Relaxed structures from a DFT study of the reaction GeH3SiH3(g) + H* → SiH3* + GeH4(g) (exchange with a surface group; the two bonds swap partners) at a surface Ge atom on H-covered Ge(111)

They can include metastable forms and reference structures, such as a clean host or a free molecule. Learned potentials proposed many of the starting structures, and made any amorphous part.

A slab (Ge73H24Si), relaxed in r2SCAN+rVV10 with the first 27 atoms held:
98
Lattice="12.0007 0 0 -6.0004 10.3929 0 0 0 32.5" pbc="T T F"
H 0 0 6
H 4 0 6
H 8.001 0 6
H -2 3.464 6
H 2 3.464 6
H 6 3.464 6
H -4 6.929 6
H 0 6.929 6
H 4 6.929 6
Ge 0 0 7.54
Ge 4 0 7.54
Ge 8.001 0 7.54
Ge -2 3.464 7.54
Ge 2 3.464 7.54
Ge 6 3.464 7.54
Ge -4 6.929 7.54
Ge 0 6.929 7.54
Ge 4 6.929 7.54
Ge 0 2.309 8.357
Ge 4 2.309 8.357
Ge 8.001 2.309 8.357
Ge -2 5.774 8.357
Ge 2 5.774 8.357
Ge 6 5.774 8.357
Ge -4 9.238 8.357
Ge 0 9.238 8.357
Ge 4 9.238 8.357
Ge 0.002 2.309 10.794
Ge 4.003 2.309 10.794
Ge 8.003 2.308 10.794
Ge -1.998 5.772 10.794
Ge 2.003 5.772 10.795
Ge 6.003 5.773 10.794
Ge -3.998 9.236 10.793
Ge 0.003 9.237 10.795
Ge 4.002 9.237 10.795
Ge 2.004 1.152 11.607
Ge 6.005 1.153 11.612
Ge 10.004 1.152 11.612
Ge 0.004 4.618 11.613
Ge 4.005 4.617 11.612
Ge 8.004 4.617 11.612
Ge -1.996 8.081 11.611
Ge 2.004 8.081 11.614
Ge 6.005 8.081 11.611
Ge 2.006 1.149 14.051
Ge 6.008 1.152 14.059
Ge 10.006 1.151 14.058
Ge 0.006 4.617 14.059
Ge 4.007 4.616 14.058
Ge 8.007 4.616 14.058
Ge -1.994 8.08 14.057
Ge 2.006 8.08 14.061
Ge 6.007 8.08 14.056
Ge -1.992 3.46 14.876
Ge 2.008 3.456 14.867
Ge 6.008 3.46 14.877
Ge -3.992 6.924 14.875
Ge 0.006 6.926 14.88
Ge 4.01 6.926 14.876
Ge -5.992 10.389 14.873
Ge -1.993 10.389 14.872
Ge 2.008 10.388 14.88
Ge -1.991 3.459 17.317
Ge 2.009 3.45 17.305
Ge 6.01 3.459 17.319
Ge -3.991 6.924 17.316
Ge 0.004 6.928 17.323
Ge 4.015 6.925 17.317
Ge -5.99 10.388 17.313
Ge -1.992 10.39 17.312
Ge 2.009 10.388 17.323
Ge 0.011 2.303 18.098
Ge 4.01 2.304 18.1
Ge 8.012 2.304 18.103
Ge -1.992 5.766 18.102
Ge 2.012 5.761 18.068
Ge 6.014 5.767 18.103
Ge -3.989 9.233 18.098
Ge 0.006 9.238 18.104
Ge 4.014 9.234 18.101
H 0.019 2.303 19.64
H 4.006 2.304 19.642
H 8.015 2.306 19.645
H 2.019 5.729 19.609
H -1.997 5.761 19.644
H 6.02 5.769 19.644
H -3.986 9.233 19.64
H 4.032 9.237 19.642
H -0.008 9.253 19.645
H 2.15 8.017 21.095
H 0.107 6.75 21.285
H 4.02 5.177 21.574
H 1.94 3.863 21.711
Si 1.398 7.062 21.948
Ge 2.668 5.08 22.275
H 1.117 7.714 23.252
H 2.923 4.831 23.76

A slab (Ge73H24Si), relaxed in r2SCAN+rVV10 with the first 27 atoms held:
98
Lattice="12.0007 0 0 -6.0004 10.3929 0 0 0 32.5" pbc="T T F"
H 0 0 6
H 4 0 6
H 8.001 0 6
H -2 3.464 6
H 2 3.464 6
H 6 3.464 6
H -4 6.929 6
H 0 6.929 6
H 4 6.929 6
Ge 0 0 7.54
Ge 4 0 7.54
Ge 8.001 0 7.54
Ge -2 3.464 7.54
Ge 2 3.464 7.54
Ge 6 3.464 7.54
Ge -4 6.929 7.54
Ge 0 6.929 7.54
Ge 4 6.929 7.54
Ge 0 2.309 8.357
Ge 4 2.309 8.357
Ge 8.001 2.309 8.357
Ge -2 5.774 8.357
Ge 2 5.774 8.357
Ge 6 5.774 8.357
Ge -4 9.238 8.357
Ge 0 9.238 8.357
Ge 4 9.238 8.357
Ge 0.002 2.31 10.794
Ge 4.004 2.311 10.793
Ge 8.003 2.31 10.794
Ge -1.997 5.774 10.794
Ge 2.003 5.774 10.795
Ge 6.004 5.774 10.794
Ge -3.998 9.237 10.795
Ge 0.004 9.238 10.795
Ge 4.003 9.238 10.795
Ge 2.006 1.154 11.605
Ge 6.005 1.154 11.609
Ge 10.005 1.154 11.61
Ge 0.004 4.619 11.611
Ge 4.005 4.62 11.612
Ge 8.005 4.618 11.611
Ge -1.995 8.082 11.611
Ge 2.006 8.082 11.614
Ge 6.004 8.081 11.613
Ge 2.01 1.155 14.048
Ge 6.007 1.155 14.054
Ge 10.007 1.154 14.056
Ge 0.007 4.619 14.057
Ge 4.008 4.621 14.059
Ge 8.008 4.618 14.057
Ge -1.992 8.082 14.057
Ge 2.009 8.082 14.061
Ge 6.006 8.08 14.059
Ge 0.013 0.001 14.863
Ge 4.008 -0.001 14.869
Ge 8.007 0 14.873
Ge -1.991 3.462 14.875
Ge 2.009 3.462 14.868
Ge 6.009 3.462 14.875
Ge -3.991 6.927 14.874
Ge 0.009 6.927 14.878
Ge 4.009 6.926 14.888
Ge 0.017 0.003 17.299
Ge 4.01 -0.001 17.309
Ge 8.007 0 17.313
Ge -1.989 3.462 17.317
Ge 2.012 3.461 17.307
Ge 6.012 3.462 17.316
Ge -3.988 6.927 17.314
Ge 0.011 6.926 17.321
Ge 4.012 6.925 17.336
Ge 0.015 2.307 18.094
Ge 4.011 2.307 18.095
Ge 8.013 2.307 18.101
Ge -1.988 5.771 18.101
Ge 2.009 5.763 18.103
Ge 6.019 5.769 18.104
Ge -3.989 9.237 18.093
Ge 0.008 9.238 18.097
Ge 4.018 9.247 18.079
H 0.022 2.3 19.637
H 4.01 2.305 19.637
H 8.016 2.302 19.644
H 1.995 5.727 19.645
H -1.989 5.769 19.643
H 6.039 5.757 19.645
H -3.992 9.241 19.635
H -0.005 9.248 19.638
H 4.046 9.292 19.618
H 2.017 8.165 21.019
H 4.159 7.051 21.111
H 10.768 0.262 21.732
Si 3.161 7.819 21.899
Ge 4.131 9.779 22.806
H 2.667 6.96 23.006
H 9.07 0.215 23.523
H 5.209 9.417 23.822

A slab (Ge72H20Si), relaxed in r2SCAN+rVV10 with the first 27 atoms held:
93
Lattice="12.0007 0 0 -6.0004 10.3929 0 0 0 32.5" pbc="T T F"
H 0 0 6
H 4 0 6
H 8.001 0 6
H -2 3.464 6
H 2 3.464 6
H 6 3.464 6
H -4 6.929 6
H 0 6.929 6
H 4 6.929 6
Ge 0 0 7.54
Ge 4 0 7.54
Ge 8.001 0 7.54
Ge -2 3.464 7.54
Ge 2 3.464 7.54
Ge 6 3.464 7.54
Ge -4 6.929 7.54
Ge 0 6.929 7.54
Ge 4 6.929 7.54
Ge 0 2.309 8.357
Ge 4 2.309 8.357
Ge 8.001 2.309 8.357
Ge -2 5.774 8.357
Ge 2 5.774 8.357
Ge 6 5.774 8.357
Ge -4 9.238 8.357
Ge 0 9.238 8.357
Ge 4 9.238 8.357
Ge 0.002 2.308 10.794
Ge 4.002 2.308 10.794
Ge 8.003 2.308 10.795
Ge -1.998 5.772 10.794
Ge 2.002 5.772 10.794
Ge 6.003 5.773 10.794
Ge -3.998 9.237 10.794
Ge 0.002 9.237 10.794
Ge 4.002 9.237 10.794
Ge 2.004 1.152 11.611
Ge 6.004 1.152 11.612
Ge 10.005 1.152 11.612
Ge 0.004 4.617 11.611
Ge 4.004 4.617 11.611
Ge 8.004 4.617 11.611
Ge -1.997 8.081 11.611
Ge 2.004 8.081 11.611
Ge 6.004 8.081 11.611
Ge 2.006 1.15 14.057
Ge 6.006 1.151 14.058
Ge 10.007 1.151 14.058
Ge 0.006 4.615 14.056
Ge 4.007 4.615 14.056
Ge 8.007 4.616 14.057
Ge -1.994 8.079 14.057
Ge 2.006 8.08 14.056
Ge 6.007 8.08 14.057
Ge -1.992 3.46 14.875
Ge 2.008 3.46 14.872
Ge 6.008 3.46 14.875
Ge -3.993 6.924 14.876
Ge 0.008 6.924 14.873
Ge 4.008 6.924 14.872
Ge -5.993 10.388 14.876
Ge -1.992 10.388 14.876
Ge 2.008 10.388 14.875
Ge -1.99 3.459 17.316
Ge 2.009 3.465 17.313
Ge 6.01 3.459 17.316
Ge -3.991 6.923 17.317
Ge 0.016 6.92 17.314
Ge 4.003 6.919 17.313
Ge -5.99 10.387 17.318
Ge -1.99 10.387 17.317
Ge 2.01 10.387 17.316
Ge 0.013 2.305 18.099
Ge 4.009 2.305 18.098
Ge 8.012 2.303 18.098
Ge -1.987 5.768 18.098
Ge 2.011 5.767 18.133
Ge 6.008 5.768 18.099
Ge -3.989 9.232 18.101
Ge 0.012 9.229 18.099
Ge 4.01 9.229 18.098
H 0.013 2.306 19.641
H 4.015 2.304 19.64
H 8.014 2.302 19.641
H -1.985 5.764 19.64
H 6.011 5.764 19.641
H -3.986 9.23 19.643
H 0.017 9.229 19.642
H 4.01 9.229 19.64
Si 2.023 5.762 20.522
H 2.088 4.366 21.025
H 0.788 6.405 21.04
H 3.204 6.51 21.024
